formula; symmetry; method; Tc with μ* = 0.10 [K]; Tc with μ* = 0.16 [K]
RhZr4Mg; P4/mmm, #123; DFT-r2SCAN; 1.0; 0.23
Ni2HfSi2; I4/mmm, #139; PBEsol with spin–orbit coupling; 0.00; 0.00
ZrSb; P2_13, #198; DFT-r2SCAN; 0.00; 0.00
LaAu3In4; P4/mmm; DFT-r2SCAN; 1.4; 0.53
LaMg2Cu9; P63/mmc; DFT-r2SCAN; 0.16; 0.00
ZnAu4AgMg2; P4/mmm, #123; DFT-r2SCAN; 0.24; 0.00
AlAuSr; P2_13, #198; PBEsol with spin–orbit coupling; 0.00; 0.00
ZrScN; P-6m2, #187; DFT-r2SCAN; 0.10; 0.00
Ta2HfC3; Immm, #71; DFT-r2SCAN; 7.3; 3.6
SrPdCd2; Cmcm; DFT-r2SCAN; 0.55; 0.00
C14 Laves phase Re2Zr; -; PBEsol with spin–orbit coupling; 9.9; 6.2
PtMg2; I4/mcm, #140; PBEsol with spin–orbit coupling; 0.00; 0.00
1T-RhTe2; P-3m1; PBEsol with spin–orbit coupling; 2.6; 1.1
Ni3In2Sn; P6/mmm; DFT-r2SCAN; 0.00; 0.00
ZnAuCuNi; Pmmm, #47; DFT-r2SCAN; 0.00; 0.00
ZrTi3N4; Pm-3m; DFT-r2SCAN; 18; 12
BiCa; P6_3/mmc, #194; DFT-r2SCAN; 0.34; 0.00
MoTaN; P4/nmm, #129; PBEsol with spin–orbit coupling; 0.72; 0.00
SrCaGa2Si2; P63/mmc; DFT-r2SCAN; 9.3; 6.6
B2 HgCa; -; PBEsol with spin–orbit coupling; 0.32; 0.00
Ga2PdY; Cmcm, #63; DFT-r2SCAN; 0.36; 0.00
Ag7Pt; Fm-3m, #225; DFT-r2SCAN; 0.00; 0.00
Rh2Th; P6_3/mmc, #194; DFT-r2SCAN; 0.00; 0.00
TiSb2; I4/mcm, #140; DFT-r2SCAN; 0.00; 0.00